DFT results

compound, symmetry, case, theory, theoretical widest gap near the Fermi level [eV], theoretical gap between filled and empty levels [eV]
Au1 K2 P1, No. 63, "phosphorus-site bismuth (Bi_P), 1 in every 8 substituted", AM05, 0.916, 0.916